- C2GeSc6Se3 (10-1) (C2/m): r²SCAN adsorption energy of whole NH3 in r2SCAN -1.06 eV
- NaY14Ga3S12 (sodium yttrium gallium sulfide) (Cm), (010) surface plane: r²SCAN adsorption energy of whole NH3 in r2SCAN -0.97 eV
- Ba5Sn3O (I4/mcm), (112) surface: r²SCAN adsorption energy of whole NH3 in r2SCAN -0.65 eV
- Hf5TiC6 (P4/mmm), (001) surface: r²SCAN adsorption energy of whole NH3 in r2SCAN -0.83 eV
- C3HfNTi3 (101) (Pm): r²SCAN adsorption energy of whole NH3 in r2SCAN -0.93 eV
- Fe3Al3Si2 (iron aluminum silicide) (P1), (010) surface plane: r²SCAN adsorption energy of whole NH3 in r2SCAN -1.04 eV
- Zr3Al3C5 (zirconium aluminum carbide) (P6_3/mmc), (0001) surface plane: r²SCAN adsorption energy of whole NH3 in r2SCAN -1.25 eV
- hollandite-type BaO12Ti6 (110) (I4/m): r²SCAN adsorption energy of whole NH3 in r2SCAN -0.83 eV
- NiAs-type titanium monoantimonide (10-10) (P6_3/mmc): r²SCAN adsorption energy of whole NH3 in r2SCAN -1.23 eV
- Li3Mg22TiGe13 (R3), (0001) surface: r²SCAN adsorption energy of whole NH3 in r2SCAN -1.56 eV
- BaSrAs2 (P-62m), (10-10) surface: r²SCAN adsorption energy of whole NH3 in r2SCAN -0.84 eV
- TaW3B4 (tantalum tungsten boride) (Imm2), (001) surface plane: r²SCAN adsorption energy of whole NH3 in r2SCAN -1.22 eV
- CaYHf8C3N7 (R3m), (0001) surface: r²SCAN adsorption energy of whole NH3 in r2SCAN -1.03 eV
- La11S8Se8 (001) (C2): r²SCAN adsorption energy of whole NH3 in r2SCAN -0.96 eV
- Sm2HfN3 (samarium hafnium nitride) (Fddd), (010) surface plane: r²SCAN adsorption energy of whole NH3 in r2SCAN -0.67 eV
- YCr4C4 (I4/m), (130) surface: r²SCAN adsorption energy of whole NH3 in r2SCAN -0.96 eV
- Y2Mg2Si2Te (R-3m), (01-15) surface: r²SCAN adsorption energy of whole NH3 in r2SCAN -1.12 eV
- Y4GaThS4 (yttrium gallium thorium sulfide) (I4/m), (310) surface plane: r²SCAN adsorption energy of whole NH3 in r2SCAN -0.97 eV
- Al12As15Ga4Te (110) (I-43m): r²SCAN adsorption energy of whole NH3 in r2SCAN -1.61 eV
- VNi14Si (Pmmm), (011) surface: r²SCAN adsorption energy of whole NH3 in r2SCAN -1.25 eV
- CCaHf4N4 (0001) (R-3m): r²SCAN adsorption energy of whole NH3 in r2SCAN -1.01 eV
- Sr-Cu-In compound SrCu9In2 (P4/mbm), (100) surface plane: r²SCAN adsorption energy of whole NH3 in r2SCAN -0.77 eV
- La8SiTe4S3 (R-3m), (01-12) surface: r²SCAN adsorption energy of whole NH3 in r2SCAN -0.81 eV